Calculated properties

We ran ωB97X-D3(BJ) on gaseous InCl2(AsH3)⁺ (singlet, cation of: (arsine)dichloroindium) and found that its zero-point vibrational energy is 0.752 eV, its min. harmonic vib. freq. is 48 cm^-1 and its highest harmonic vibrational frequency is 2398 cm^-1.
We ran PBE0-D3(BJ)//ωB97X-D3(BJ) on gaseous RuO2H (name: hydridodioxoruthenium) (remark: not checked against measurements) and found that its vertical ionization energy is 10.64 eV, its adiabatic IE with rearrangement upon ionization is 8.78 eV, its EA_v is 2.51 eV, its adiabatic electron affinity is 2.79 eV and its anion vertical detachment energy is 2.82 eV.
We ran r2SCAN + transition-state theory with r2SCAN vibrations on orthorhombic AlZr in #63 (0.2 at.% excess Zr) (remark: this method missed its lab check on diffusion in compounds; a lower path may exist) and found that its E_a(Zr, ∥ c, 300 °C) for net transport, non-tracer is 2.11 eV, its log₁₀ of the c-axis Zr diffusivity for net mass transport (not the tracer diffusivity) in cm²/s at 100 °C is -34.2, its log₁₀ of the c-axis Zr diffusivity for net mass transport (not the tracer diffusivity) in cm²/s at 300 °C is -24.3, its log₁₀ of the c-axis Zr diffusivity for net mass transport (not the tracer diffusivity) in cm²/s at 400 °C is -21.5, its c-axis diffusion prefactor D_0 for net mass transport of Zr (non-tracer) is 2e-06 cm²/s and its V_a of D_Zr parallel to the c-axis (net-transport diffusivity, not tracer) is 0.50 atomic volumes.
When HfCl₄ on hydroxylated β-phase Ga₂O₃(010), 5.8 terminal and 5.8 bridging OH per nm² (coverage 0.73 per nm², intact) is calculated with r2SCAN+rVV10, the shortest Hf_ads–O_surf bond distance is 2.18 angstrom, the shortest donor-H-to-acceptor distance in O-H···Cl hydrogen bonds from the surface is 2.14 angstrom and the largest change in hafnium-chlorine bond length on adsorption is 0.191 angstrom.
We ran PBEsol on rocksalt MgO with 8 Mg replaced by Be in a supercell of 16 formula units (lowest arrangement found, stress-free, space group P1, pseudocubic axes a ≤ b ≤ c, single domain at 0 K and fixed strain) (remark: the same calculation in r2SCAN+rVV10 missed its lab check; the rock-salt cell is probably only metastable; the rock-salt cell is far from its ideal form; r2SCAN+rVV10 misses the rise in permittivity seen in real (Be,Mg)O films) and found that its smallest principal component of the static permittivity tensor is 8.69, its median eigenvalue of the static permittivity tensor ε_s is 9.63 and its largest principal static dielectric constant is 10.5.
When the reaction Zn(acac)* + F* + Hacac(g) → Zn(acac)2* + HF(g) at the added Zn atom (originally bonded to 5 F) on ZnF2(110) with one added ZnF2 unit (1.65 nm² cell) is calculated with r2SCAN+rVV10 (remark: not checked against measurements), the reaction energy ΔE for taking up the ligand is -0.51 eV.
We ran rev-vdW-DF2 on the reaction CCC* → C2* + C* on Si-terminated MnP-type RhSi(011) (axes b < a < c) (remark: this method missed its lab check) and found that its transition-state energy relative to the adsorbed reactant is 2.28 eV.
We ran LAK on r2SCAN geometries on Ga-site-doped GaN (P63mc, [Zn]/([Zn]+[Ga]) = 6.25%, N_Zn = 2.7×10²¹ cm⁻³) (periodic array of neutral dopants, at the undoped r2SCAN lattice, no spin-orbit coupling) (remark: the same calculation in HSE06 missed its lab check) and found that its hole optical effective mass along c from the rigid bands of the pristine host at equal carrier density is 1.44 m_e and its hole optical effective mass perpendicular to c from the rigid bands of the pristine host at equal carrier density is 1.46 m_e.